Computed values

Co₂IrPt (No. 63) / DFT (r2SCAN) / theoretical density 16.07 g/cm3 / decomposition energy (negative if stable) 39 meV per atom / cohesive energy (E_coh) 5.59 eV per atom / DOS at the Fermi level 0.46 per eV per atom
RbZn7Sc15HfO32 (Cm) / r2SCANh / theoretical density 4.62 g/cm3 / decomposition energy (negative if stable) 70 meV per atom
Zr₂PS₂ (No. 166) / r2SCAN+rVV10 / theoretical density 4.40 g/cm3 / decomposition energy (negative if stable) 36 meV per atom / cohesive energy (E_coh) 6.01 eV per atom / DOS at the Fermi level 0.34 per eV per atom
SnGe₄Si (No. 86) / r2SCAN+rVV10 / theoretical density 4.94 g/cm3 / decomposition energy (negative if stable) 120 meV per atom / cohesive energy (E_coh) 3.97 eV per atom
W₄₂Tc₆Si₁₁ (No. 6) / DFT (r2SCAN) / theoretical density 15.97 g/cm3 / decomposition energy (negative if stable) 28 meV per atom / cohesive energy (E_coh) 7.31 eV per atom / DOS at the Fermi level 0.30 per eV per atom
monoclinic AlNbO₄ / DFT (r2SCAN) / theoretical density 4.33 g/cm3 / decomposition energy (negative if stable) -27 meV per atom / cohesive energy (E_coh) 6.66 eV per atom
Ca₃Sn₂O₇ (No. 36) / r2SCAN+rVV10 / theoretical density 5.03 g/cm3 / decomposition energy (negative if stable) 27 meV per atom / cohesive energy (E_coh) 5.48 eV per atom
Mg3HgB6O13 (Cmm2) / DFT (r2SCAN) / theoretical density 4.18 g/cm3 / decomposition energy (negative if stable) 34 meV per atom / cohesive energy (E_coh) 5.99 eV per atom
OsAsP (No. 31) / DFT (r2SCAN) / theoretical density 10.31 g/cm3 / decomposition energy (negative if stable) 3 meV per atom / cohesive energy (E_coh) 5.23 eV per atom
OsSeS (No. 146) / DFT (r2SCAN) / theoretical density 10.20 g/cm3 / decomposition energy (negative if stable) 20 meV per atom / cohesive energy (E_coh) 4.87 eV per atom
TmMg₂ (No. 63) / DFT (r2SCAN) / theoretical density 4.81 g/cm3 / DOS at the Fermi level 0.563 per eV per atom
Li₂ZrN₂ (No. 164) / DFT (r2SCAN) / theoretical density 4.37 g/cm3 / decomposition energy (negative if stable) -114 meV per atom / cohesive energy (E_coh) 5.00 eV per atom
Zr₈CTe₆ (No. 12), nonmagnetic calculation / DFT (r2SCAN) / theoretical density 6.44 g/cm3 / cohesive energy (E_coh) 5.38 eV per atom / DOS at the Fermi level 0.564 per eV per atom
LiGdMgN₂ (No. 10) / DFT (r2SCAN) / theoretical density 5.78 g/cm3 / decomposition energy (negative if stable) 58 meV per atom / cohesive energy (E_coh) 4.50 eV per atom
BaCaO2 (Pnma) / r2SCAN+rVV10 / theoretical density 5.00 g/cm3 / decomposition energy (negative if stable) 59 meV per atom / cohesive energy (E_coh) 5.53 eV per atom
Ga₁₅Si₂N₁₅ (No. 160) / DFT (r2SCAN) / theoretical density 5.76 g/cm3 / decomposition energy (negative if stable) 160 meV per atom / cohesive energy (E_coh) 4.40 eV per atom
WB (Pnma) / DFT (r2SCAN) / theoretical density 15.57 g/cm3 / decomposition energy (negative if stable) 34 meV per atom / cohesive energy (E_coh) 7.42 eV per atom / DOS at the Fermi level 0.41 per eV per atom [experiment: WB (I41/amd): density 15.2 g/cm³ (298 K); WB (tetragonal, I41/amd): cohesive energy 7.73 eV per atom (atomization energy from thermochemical data at 298 K)]
Co₃NiCu₈ (No. 156) / DFT (r2SCAN) / theoretical density 9.21 g/cm3 / decomposition energy (negative if stable) 39 meV per atom / cohesive energy (E_coh) 4.13 eV per atom / DOS at the Fermi level 0.50 per eV per atom
KTl₃Zn₂B₄O₁₀ (No. 2) / DFT (r2SCAN) / theoretical density 5.36 g/cm3 / decomposition energy (negative if stable) 37 meV per atom / cohesive energy (E_coh) 5.13 eV per atom
NdMo₆O₂S₆ (No. 148) / DFT (r2SCAN) / theoretical density 6.07 g/cm3 / decomposition energy (negative if stable) 47 meV per atom / DOS at the Fermi level 0.40 per eV per atom
Zr₃O₃N₂ (No. 63) / DFT (r2SCAN) / theoretical density 5.06 g/cm3 / decomposition energy (negative if stable) 7 meV per atom / cohesive energy (E_coh) 7.28 eV per atom
FeNiGa (No. 216) / DFT (r2SCAN) / theoretical density 7.29 g/cm3 / decomposition energy (negative if stable) 229 meV per atom / cohesive energy (E_coh) 4.10 eV per atom / DOS at the Fermi level 0.20 per eV per atom
Li₄Hg₂₉Mn₂Se₃₂ (No. 8) / r2SCAN+rVV10 / theoretical density 7.60 g/cm3 / decomposition energy (negative if stable) 59 meV per atom / cohesive energy (E_coh) 2.15 eV per atom
TiTe₂ (No. 186) / r2SCAN+rVV10 / theoretical density 6.03 g/cm3 / decomposition energy (negative if stable) 7 meV per atom / cohesive energy (E_coh) 4.13 eV per atom / DOS at the Fermi level 0.45 per eV per atom [experiment: TiTe2 (P-3m1): cohesive energy 3.84 eV per atom (heats of formation); TiTe2 (hexagonal, P-3m1): density 6.34 g/cm³]
Ca₄PbS₅ (No. 87) / r2SCAN+rVV10 / theoretical density 3.71 g/cm3 / decomposition energy (negative if stable) 14 meV per atom / cohesive energy (E_coh) 4.84 eV per atom
Zr25Pd3Ge12 (P-31m) / DFT (r2SCAN) / theoretical density 7.25 g/cm3 / decomposition energy (negative if stable) 29 meV per atom / cohesive energy (E_coh) 5.81 eV per atom / DOS at the Fermi level 0.59 per eV per atom
β-RbCuC₂ / DFT (r2SCAN) / theoretical density 2.89 g/cm3 / cohesive energy (E_coh) 4.73 eV per atom
NiAl₆TiO₁₂ (No. 161) / DFT (r2SCAN) / theoretical density 4.30 g/cm3 / decomposition energy (negative if stable) 43 meV per atom / cohesive energy (E_coh) 6.31 eV per atom
CaY₂Te₄ (No. 166) / r2SCAN+rVV10 / theoretical density 5.11 g/cm3 / decomposition energy (negative if stable) 52 meV per atom / cohesive energy (E_coh) 4.69 eV per atom
Sr₅V₃O₁₃ (No. 174) / r2SCAN+rVV10 / theoretical density 4.13 g/cm3 / decomposition energy (negative if stable) 16 meV per atom / cohesive energy (E_coh) 6.02 eV per atom
NbMoO₄ (No. 60) / DFT (r2SCAN) / theoretical density 6.21 g/cm3 / decomposition energy (negative if stable) 3 meV per atom / cohesive energy (E_coh) 6.38 eV per atom
KDySe₂ (No. 166) / r2SCAN+rVV10 / theoretical density 5.26 g/cm3 / decomposition energy (negative if stable) -199 meV per atom